Simulation summary

Formula	Space group	System	Method	Result	expt.
SmTh₃Sn₁₂	P4/mmm, tetragonal	-	r2SCAN meta-GGA	K_0 71 GPa	-
chalcopyrite MgGeP₂	-	-	r²SCAN+rVV10	largest longitudinal-mode acousto-optic figure of merit 15.33 10⁻¹⁵ s³/kg; max. Brillouin FOM (n⁷p²/ρv) 70.2 10⁻⁹ m² s/kg; orientation-averaged dn/dp -7.01 10⁻³ per GPa; maximum stress-optic coefficient 32.7 per TPa	-
NbI₂Cl₂	Immm, orthorhombic	-	HSE06+D3	magnetic moment 0.00 μB/atom	-
Hf₂Zr₂O	P3̄m1, trigonal	-	HSE06, intrinsic part, bands filled at 300 K	HSE06 SHC -40 ħ/e S/cm; unconventional spin Hall conductivity (HSE06, spin polarisation along the spin flow) 112 ħ/e S/cm	-
SnTe2	P-3m1	(10-12) surface	r²SCAN+rVV10	work function 4.93 eV	-
Ag₃Sb	Pmmn, orthorhombic	-	r2SCAN meta-GGA	magnetic moment 0.00 μB/atom	-
HgGa₄As₄Se	Imm2, orthorhombic	temperature: 600, bands: hse06, carriers: electrons, doping: 19	AMSET without the carriers' screening of phonons (r²SCAN's bands fitted to HSE06's, with spin-orbit coupling)	fraction of electron scattering due to polar phonons in the pure crystal at 600 K 94 %; polar optical phonon scattering rate of electrons in the pure crystal at 600 K 21.8 per ps; AMSET-predicted Seebeck coefficient α at 600 K for 10¹⁹ cm⁻³ electron doping -92 μV/K	-
Sc₂RhIn	Fm3̄m, cubic	-	r²SCAN+rVV10, from the optical spectrum	conduction-electron plasma energy 4.91 eV	-
BaIn₂As₂	P2/m, monoclinic	temperature: 600, carriers: electrons, doping: 19	AMSET, without screening, in r²SCAN with spin-orbit coupling	AMSET-calculated electron mobility μ_e at 600 K 198 cm² V⁻¹ s⁻¹; AMSET-predicted Seebeck coefficient α at 600 K for 10¹⁹ cm⁻³ electron doping -158 μV/K; peak n-type thermoelectric power factor S²σ at 600 K from AMSET 5.7 μW/(cm K²)	-
BaTa2O6	P-31m	-	Boltzmann equation in r²SCAN	fractional contribution of intermode tunnelling to κ_ph at room temperature from the phonon Boltzmann equation in r2SCAN 8.34 %; ratio of maximum to minimum directional lattice thermal conductivity at room temperature from the Boltzmann transport equation with the r2SCAN functional 2.08; lattice contribution to the thermal conductivity along the least conducting axis at room temperature, calculated by solving the BTE with the r²SCAN functional 1.81 W/(m·K); average relative linewidth ⟨Γ/ω⟩ at room temperature from the r2SCAN phonon Boltzmann equation 2.92 %; lattice thermal conductivity (κ_xx + κ_yy + κ_zz)/3 at room temperature in r2SCAN 3.12 W/(m·K)	-
La₄Ti₃O₁₂	R3̄, rhombohedral	-	DFT (PBEsol)	magnetic moment 0.00 μB/atom	-
NaCl-type ThC	-	-	r2SCAN meta-GGA	electrical resistivity at 300 K 52.7 micro-ohm cm	resistivity = 25 μΩ cm (298 K, 0.25% free carbon)